A neutral zinc-site vacancy (site 1 of 5) in CdZn5S5Te in P3m1, No. 156 (36-atom cell, from the pure elements) was studied in DFT-HSE06 (remark: doubtful: it includes the strain energy of another functional's geometry), where its defect formation energy equals 4.55 eV.

A neutral hydrogen interstitial defect in Ba2Ru3O10 in P-1, No. 2 (30-atom cell, from the pure elements) was studied in DFT-PBEsol, where its defect formation energy equals -1.90 eV.

A neutral S vacancy in RbNaZnS2 in C2/c (30-atom cell, from the pure elements) was studied in OFR2 (remark: doubtful: it includes the strain energy of another functional's geometry), where its defect formation energy equals 3.69 eV.

Within vdW-DF3-opt1, a neutral arsenic interstitial in InGa5As5Sb in Pm, No. 6 (24-atom cell, from the pure elements) (remark: doubtful: it includes the strain energy of another functional's geometry) is found to have a defect formation energy of 2.80 eV.

Within DFT-PBEsol, a neutral rhodium interstitial in BaRhAl6 in P4/mmm, No. 123 (32-atom cell, from the pure elements) is found to have a defect formation energy of -1.75 eV.

Within PET-OMAD-S (machine-learned potential), a neutral Sb vacancy (8-fold site) in La3ZrSb5 in P63/mcm (36-atom cell, from the pure elements) is found to have a defect formation energy of 1.04 eV.

Within DFT-PBEsol, a neutral yttrium-site vacancy in YTaO4 in Pmn21, No. 31 (24-atom cell, from the pure elements) is found to have a defect formation energy of 13.57 eV.

A neutral europium-on-zinc antisite (5-fold site) in EuZn2Sn2 in P4/nmm, No. 129 (30-atom cell, from the pure elements) was studied in PET-OMat-S (machine-learned potential), where its defect formation energy equals 1.17 eV.

A neutral In-on-Ga antisite (site 1 of 3) in In3Ga3Se5Te in P3m1 (48-atom cell, from the pure elements) was studied in r2SCAN+D3(BJ), where its defect formation energy equals 0.17 eV.

A neutral potassium-site vacancy (16-fold site) in KGa3 in F222, No. 22 (24-atom cell, K-rich) was studied in TPSS (remark: doubtful: it includes the strain energy of another functional's geometry), where its defect formation energy equals 0.74 eV.

Within DFT-r2SCAN, a neutral selenium-site vacancy (site 1 of 2) in Cd8S3Se3Te2 in Pm, No. 6 (32-atom cell, from the pure elements) is found to have a defect formation energy of 3.07 eV.

A neutral aluminum-site vacancy (next to 9 Al and 2 Ru) in RuRhAl12 in Amm2, No. 38 (28-atom cell, from the pure elements) was studied in DFT-r2SCAN, where its defect formation energy equals 0.99 eV.

Within SCAN+rVV10, a neutral Hf interstitial in Hf3CrAl3Ge2 in P31m (27-atom cell, from the pure elements) (remark: doubtful: it includes the strain energy of another functional's geometry) is found to have a defect formation energy of 3.86 eV.

Within r2SCAN+D4, a neutral cadmium-site vacancy in CdAl2S3Se in P1, No. 1 (35-atom cell, from the pure elements) (remark: doubtful: it includes the strain energy of another functional's geometry) is found to have a defect formation energy of 4.35 eV.

A neutral lead-on-iron antisite in LiFePb2O6 in R3, No. 146 (40-atom cell, from the pure elements) was studied in DFT-PBEsol, where its defect formation energy equals 2.47 eV.

Within mBEEF, a neutral gallium-site vacancy (site 1 of 2) in Ga2AlN3 in Cc, No. 9 (36-atom cell, from the pure elements) (remark: doubtful: it includes the strain energy of another functional's geometry) is found to have a defect formation energy of 7.00 eV.